CuK2As (space group Cmcm); PBE; lattice constant a: 10.15 Å; b-axis lattice constant: 7.622 Å; lattice parameter c: 5.960 Å; theoretical density: 3.121 g/cm3; mean nearest-neighbour distance: 2.892 Å; shortest Cu–X distance (X in the first shell): 2.357 Å
ScGa2N3 (space group Imm2); PBEsol; static k value: 11.7
WAsF (space group P-6m2); PW91 (remark: doubtful: it includes the strain energy of another functional's geometry); formation energy from the elements: -0.36 eV atom⁻¹
Al4Fe2Be5 (space group C2/m), +2.4% (001) biaxial strain; PBEsol; mean density of states in a window of roughly ±0.4 eV centred on EF: 0.379 states/eV per atom
NbCrN2 (space group P3m1); PET-OMat-S (machine-learned potential); elastic tensor component C44: 31.86 GPa; Poisson's ratio from the Hill-averaged bulk and shear moduli: 0.408; polycrystalline longitudinal elastic wave velocity vl: 6.446 km s⁻¹; polycrystalline transverse sound velocity: 2.541 km s⁻¹; Debye temperature (elastic): 374.1 K
NbVCB (space group R3m); PET-OMAD-S (machine-learned potential); softest optical mode frequency at q = 0 (negative if unstable): 191.0 1/cm
Ti2HfPb3O9 (space group Pm); PBEsol (remark: doubtful); mh* (harmonic average over directions): 0.501 m_e
CdSiN2 (space group P-6m2); LDA; formation energy from the elements: 0.76 eV atom⁻¹
Ga3AlAs4 (space group Pmm2), -1% biaxial strain in the (100) plane; PBE; cell volume per atom: 23.5 Å³ per atom
Ge5SSeTe3 (space group Cm); LDA; calculated electronic band gap: 0.53 eV
NbFeBa2O6 (space group P4/mmm), P4/mmm chemical order, 67% hetero-pairs; LDA+U; magnetization M: 0.50 μB/atom
Al2AgCu2 (space group R-3m); LDA; mean density of states in a window of roughly ±0.2 eV centred on EF: 0.282 states/eV per atom
Te2SeO9 (space group P-3m1), 16 GPa; PBE+D3(BJ) (remark: doubtful); mean density of states in a window of roughly ±0.4 eV centred on EF: 0.234 states/eV per atom
LaRh2InBi (space group I4mm); PET-OMat-S (machine-learned potential); elastic tensor component C44: 20.04 GPa; Poisson's ratio from the Hill-averaged bulk and shear moduli: 0.398; polycrystalline longitudinal elastic wave velocity vl: 3.301 km s⁻¹; polycrystalline transverse sound velocity: 1.360 km s⁻¹; Debye temperature (elastic): 159.8 K
Co3LiC (space group Pm-3m), same cell size and shape as ScCo3C; PBEsol; mean density of states in a window of roughly ±0.2 eV centred on EF: 1.137 states/eV per atom; spin polarization near the Fermi level: -78.12 %; largest local magnetic moment (spin contribution): 0.776 μ_B
zinc-blende GaP (space group F-43m); PW91; B0: 79 GPa; vs experimental value: bulk modulus = 89 GPa (cubic)
ordered Mg0.5Cd0.5Te (space group P-4m2); PET-OMat-S (machine-learned potential); relative energy E_rel (reference: R3m structure): -0.74 meV/atom
SnPbCs2I6 (space group P4/m), -1% (001) biaxial strain; PET-OMAD-S (machine-learned potential); cell volume per atom: 45.2 Å³ per atom
RuNbB (space group P-62m), +3% strain applied along the [11-20] axis; PBE (remark: doubtful); strain energy per atom: 10.41 meV/atom
Ruddlesden-Popper HfSr2O4; PBEsol (remark: without LO-TO splitting); maximum zone-center phonon frequency (no LO-TO splitting): 624 1/cm
InGaNSb (space group P3m1), -1% biaxial strain in the (0001) plane; r2SCAN; calculated electronic band gap: 0.00 eV
rock-salt ZrN (space group Fm-3m), +2% strain applied along the [001] axis; PET-MAD-S 1.6 (machine-learned potential); strain energy per atom: 6.228 meV/atom; axial stress under uniaxial loading (tensile positive): 8.015 GPa
ZnLiP (space group F-43m), -1% (001) biaxial strain; PET-OMAD-S (machine-learned potential); strain energy per atom: 1.459 meV/atom; mean in-plane stress σ∥ (positive = tensile): -1.548 GPa
WVTe4, sheet, on the lattice of WMoTe4; BLYP; mean density of states in a window of roughly ±0.2 eV centred on EF: 0.545 states/eV per atom; spin polarization near the Fermi level: -21.64 %; largest local magnetic moment (spin contribution): 0.467 μ_B
Ge5Si9 (space group Cm), +2.4% shear strain between [001] and [010]; PBE; mh* (harmonic average over directions): 0.171 m_e; strain energy per atom: 2.461 meV/atom; shear component of the stress tensor: 1.551 GPa
IrCS4 (space group P2_1/c); PBEsol; mean density of states in a window of roughly ±0.4 eV centred on EF: 0.136 states/eV per atom
FeMnY2O6 (space group P-6m2); MACE-MPA-0 (machine-learned potential) (remark: not the ground state); cell volume per atom: 13.1 Å³ per atom
ordered Mg0.5Zn0.5Se (space group P3m1); PBEsol; formation energy from the elements: -0.92 eV atom⁻¹
ordered Sn0.5Ge0.5O2 (space group Pmn2_1), +2.25% shear, axes [001] and [100]; PBE; strain energy per atom: 1.617 meV/atom; shear component of the stress tensor: 2.056 GPa
CuCoGe2 (space group Pnnm); PBEsol; mean density of states in a window of roughly ±0.2 eV centred on EF: 0.529 states/eV per atom
ordered TiSi0.75Ge0.25 (space group Fmmm); PBEsol; mean density of states in a window of roughly ±0.2 eV centred on EF: 0.583 states/eV per atom
TaTi4N5 (space group P-6m2); PBEsol (remark: doubtful); mean density of states in a window of roughly ±0.2 eV centred on EF: 0.671 states/eV per atom; largest local magnetic moment (spin contribution): 0.334 μ_B